Task: estimate the DFT-LDA result for V<sub>2</sub>WMoO<sub>8</sub> (space group P1, triclinic) (remark: doubtful: it includes the strain energy of another functional's geometry).
Answer: formation energy from the elements -2.52 eV atom⁻¹

Q: What does r²SCAN give for an aluminum substitutional on lead in PbSi<sub>5</sub> (space group P3m1, trigonal) (1 in 4)?
A: The average DOS within approximately ±0.4 eV of the Fermi level is 0.091 states/eV per atom.

Q: What does HSE03 give for the (100) surface of O'3-NaNiO2 (space group C2/m) (7.5 Å film) (remark: doubtful: this k-mesh is coarse for a metal)?
A: The E<sub>vac</sub> − E<sub>CBM</sub> is 5.31 eV.

Q: What does GGA-PBEsol give for a boron substitutional on carbon in BaCO<sub>3</sub> (space group C2/m, monoclinic) (25% B)?
A: The lattice parameter a is 7.431 angstrom, the unit-cell parameter b is 5.294 angstrom, the c-axis length is 8.751 angstrom, the average bond length at the dopant site (3 nearest neighbors) is 1.366 angstrom and the volumetric strain based on volume per atom is 1.268 %.

Task: estimate the WC result for the (110) surface of zinc-blende GaN (space group F-43m) (11.3 Å film).
Answer: E<sub>vac</sub> − E<sub>CBM</sub> 4.36 eV
In the lab, GaN (P63mc) shows an electron affinity of 4.11 eV (n-type).

Task: estimate the SevenNet-0 (machine-learned potential) result for a phosphorus substitutional on tellurium in MoWSe<sub>3</sub>Te (space group P3m1, trigonal) (1 in 4) (remark: doubtful: it includes the strain energy of another functional's geometry).
Answer: energy of substitution -0.34 eV

Q: What does DFT-LDA give for the (11-20) facet of MnCrTe<sub>2</sub> (space group R3m, rhombohedral) (8.9 Å film)?
A: The average DOS within approximately ±0.2 eV of the Fermi level is 0.953 states/eV per atom, the electron spin polarization in an energy window around E<sub>F</sub> is -17.82 % and the maximum site-projected spin moment is 3.977 μB.

Task: estimate the GGA-PBE result for the (100) facet of VNa<sub>3</sub>O<sub>4</sub> (space group I-42m, tetragonal) (10.0 Å film).
Answer: computed bandgap 2.60 eV